Calculated properties

Q: What does one-shot HSE06 on r2SCAN+rVV10 orbitals and geometries give for a Pca2_1 ZrO2 (001) slab in vacuum (6 cation layers) (polar axis along c, 1×2 cell, OH⁻ added to the positive face and H⁺ to the negative face, 3 of each per 53 Å² cell) (remark: this method missed its lab check; sensitive to the arrangement of H; the k-mesh can miss a band edge)?
A: The depth of the bulk valence band maximum below the vacuum level of the positive polar face is 7.99 eV and the depth of the bulk valence band maximum below the vacuum level of the negative polar face is 7.47 eV.

Q: What does one-shot HSE06 on r2SCAN+rVV10 orbitals and geometries give for a free-standing (010) film of 6 cation layers cut from antipolar orthorhombic (Pbca) HfO2 (indexed on a 10.0 × 5.2 × 5.0 Å cell, at -1.5% biaxial strain, bare) (remark: this method missed its lab check; the k-mesh can miss a band edge)?
A: The IP (bulk VBM, average of both sides) is 9.29 eV.

Q: What does one-shot HSE06 on r2SCAN+rVV10 orbitals and geometries give for a Pca2_1 Hf0.5Zr0.5O2 (111) slab in vacuum (5 cation layers) (clean slab, biaxial strain of +1.5%, polar axis along c, alternating Hf/Zr layers) (remark: this method missed its lab check; the k-mesh can miss a band edge)?
A: The depth of the bulk valence band maximum below the vacuum level of the positive polar face is 7.38 eV and the depth of the bulk valence band maximum below the vacuum level of the negative polar face is 8.67 eV.

Q: What does r2SCAN+rVV10 give for a free-standing (0001) film of 8 cation layers cut from α (corundum, R-3c) Al2O3 (indexed on a 4.8 × 4.8 × 13.0 Å cell, with 1 × (O added as a peroxide) on each face per 20 Å² cell) (remark: the same calculation in HSE06 missed its lab check; the k-mesh can miss a band edge)?
A: The IP (bulk VBM, average of both sides) is 7.59 eV.

Task: estimate the r2SCAN+rVV10 result for a free-standing (100) film of 6 cation layers cut from rutile (P42/mnm) TiO2 (2×2 cell, with 1 H2O taken up on each face per 54 Å² cell) (remark: not checked against measurements; sensitive to the arrangement of H; the k-mesh can miss a band edge).
Answer: average ionization potential of the two surfaces 7.59 eV, mean electron affinity of the two faces 5.04 eV and calculated band gap (counting any surface states) 2.55 eV